Calculated properties

## rock-salt AgCl, uniaxial [110] strain of +1.5%, laterally clamped
PBEsol results
energy relative to the unstrained structure: 0.807 meV atom⁻¹
uniaxial stress (+ tensile, − compressive): 0.972 GPa

## In3GaP3As (space group R3m, No. 160), (0001) biaxial strain, ε = -2%
MACE-MPA-0+D3(BJ) (machine-learned potential) results
energy relative to the unstrained structure: 8.650 meV atom⁻¹
mean in-plane stress σ∥ (positive = tensile): -2.806 GPa

## ordered AgBr0.5I0.5 (space group C2/m, No. 12), +3.6% [010]/[100] shear strain
GFN1-xTB (tight binding) results
me*: 0.42 m_e

## Re3N (space group P-6m2, No. 187), (11-20) biaxial strain, ε = +1%
PBEsol results
atomic volume: 12.3 Å³ per atom

## NbVO5 (space group Pmn21, No. 31)
PBE0 results
calculated band gap: 4.08 eV

## ordered Sc0.5In0.5N (space group C2/m, No. 12)
r2SCANh results
calculated band gap: 2.55 eV

## orthorhombic GeS (space group Pnma)
PBEsol results
remark: doubtful: it includes the strain energy of another functional's geometry
formation energy: -0.32 eV per atom
experiment: formation enthalpy -69 kJ/mol (orthorhombic)

## ordered Sn1.5Si1.5N4 (space group P-6, No. 174)
PET-MAD-S 1.6+D3(BJ) (machine-learned potential) results
stiffness matrix element C44: 58.89 GPa
VRH Poisson's ratio: 0.284
empirical-model Hv: 10.17 GPa
polycrystalline longitudinal elastic wave velocity vl: 6.652 km/s
polycrystalline shear wave velocity: 3.655 km/s
θD from the mean sound velocity: 515.9 K

## ZnSiS3, two-dimensional (2D) nanosheet, in the unit cell of CdSiS3
rev-vdW-DF2 results
remark: doubtful
work function: 5.46 eV

## zinc-blende Si0.5Ge0.5
revPBE results
remark: doubtful: it includes the strain energy of another functional's geometry
total energy with respect to the Cm structure: 9.50 meV atom⁻¹

## PdMg3 (space group Pm-3m)
LAK results
compression modulus: 62 GPa

## CaPbO2 (space group Pmma, No. 51)
PBE results
calculated band gap: 1.37 eV

## TiPd2Mg (space group P4/mmm, No. 123), in the unit cell of TiPd2Zn
r2SCAN results
remark: doubtful: the k-mesh, or the interpolation on it, may be too coarse
density of states within about 0.2 eV of the Fermi energy: 0.755 states/eV per atom
avg. Fermi velocity vF: 3.457 10⁵ m/s

## Cs2PdI6 (space group I4/mmm, No. 139), (001) biaxial strain, ε = +0.5%
HSE06@PBE results
calculated min. direct gap: 1.276 eV

## Bi2Sb2S3Te3 (space group C2/m)
PBE+D3(BJ) results
lattice parameter a: 19.66 Å
unit-cell edge length b: 4.124 Å
cell length c: 7.168 Å
crystal density: 6.546 g cm⁻³
⟨dNN⟩: 2.831 Å
∠(a, c) of the conventional cell: 95.47 °

## AsTaCl8 (space group P2, No. 3), in the unit cell of SbTaCl8
HSE06@PBE results
calculated min. direct gap: 3.584 eV

## AlInGa2O6 (space group P-3m1, No. 164)
PBEsol results
remark: without LO-TO splitting
highest phonon wavenumber at q = 0 (without LO–TO splitting): 676 cm⁻¹

## SnSi5 (space group P3m1, No. 156), +3.6% [0001]/[11-20] shear strain
LDA results
remark: without LO-TO splitting
highest phonon wavenumber at q = 0 (without LO–TO splitting): 491 cm⁻¹

## bcc Fe
PBE results
density of states within about 0.2 eV of the Fermi energy: 0.962 states/eV per atom
avg. Fermi velocity vF: 3.936 10⁵ m/s
spin polarization around the Fermi energy: 47.38 %
Voigt–Reuss–Hill shear modulus: 84.26 GPa
aggregate Young's modulus Y (VRH): 220.4 GPa
stiffness matrix element C11: 274.8 GPa
experiment: shear modulus 80 GPa (99.9+% purity), Young's modulus 197 GPa (bcc), C11 237 GPa (α, bcc, single crystal, 298 K)

## Zn2GaSi (space group Fm-3m, No. 225), at p = 12 GPa
LDA results
remark: doubtful
density of states within about 0.2 eV of the Fermi energy: 0.404 states/eV per atom
avg. Fermi velocity vF: 11.46 10⁵ m/s

## In2Si2O7 (space group C2/m, No. 12), ε_[100] = +2.4%, uniaxial
PBEsol results
remark: doubtful
mh* (harmonic average over directions): 2.391 m_e

## WSTe, two-dimensional (2D) nanosheet, -1% in-plane biaxial strain
PBE0@PBE results
calculated min. direct gap: 2.818 eV

## B1 HfC
optB88-vdW results
atomic volume: 12.5 Å³ per atom

## Mn3CuZn4 (space group Cmmm, No. 65)
LDA results
calculated band gap: 0.00 eV